{"formula": "Pb4La2O7", "sg": "P-1", "case": "(001) face", "xc": "r2SCAN meta-GGA", "IP [eV]": 4.6}
{"formula": "cubic Ag3PO4", "case": "(110) face", "xc": "r2SCAN meta-GGA", "IP [eV]": 5.3}
{"formula": "LuCuZnAs2", "sg": "P2/m", "case": "(201) face", "xc": "r2SCAN meta-GGA", "IP [eV]": 4.0}
{"formula": "KVCl6", "sg": "C2/c", "case": "(10-1) face", "xc": "r2SCAN meta-GGA", "IP [eV]": 7.6}
{"formula": "ZnCoS2", "sg": "P-4m2", "case": "(114) face", "xc": "r2SCAN meta-GGA", "IP [eV]": 5.6}
{"formula": "Cs2AlBi2", "sg": "Pnma", "case": "(210) face", "xc": "r²SCAN+rVV10", "IP [eV]": 3.3}
{"formula": "Na4CaBi2", "sg": "P2_1/m", "case": "(001) face", "xc": "r²SCAN+rVV10", "IP [eV]": 2.7}
{"formula": "K2BaS2", "sg": "P-3m1", "case": "(0001) surface", "xc": "r2SCAN meta-GGA", "IP [eV]": 2.7}
{"formula": "WO3", "sg": "P2", "case": "(100) face", "xc": "r2SCAN meta-GGA", "IP [eV]": 8.2}
{"formula": "GdAu3O6", "sg": "I4_1/a", "case": "(001) face", "xc": "r2SCAN meta-GGA", "IP [eV]": 7.2}
{"formula": "MgBe4Se5", "sg": "Cmc2_1", "case": "(110) face", "xc": "r²SCAN+rVV10", "IP [eV]": 6.4}
{"formula": "YSbO3", "sg": "R-3", "case": "(0001) surface", "xc": "r2SCAN meta-GGA", "IP [eV]": 5.4}
{"formula": "HgGaAlSiAs4", "sg": "I-4", "case": "(100) surface", "xc": "r2SCAN meta-GGA", "IP [eV]": 5.2}
{"formula": "alpha-AlF3", "sg": "R-3c", "case": "(01-12) surface", "xc": "r2SCAN meta-GGA", "IP [eV]": 10.0}
{"formula": "Ba2Sc2O5", "sg": "Pbam", "case": "(010) surface", "xc": "r2SCAN meta-GGA", "IP [eV]": 4.6}
{"formula": "LiNiPO4", "sg": "Cmcm", "case": "(010) surface", "xc": "r²SCAN+U", "IP [eV]": 7.8}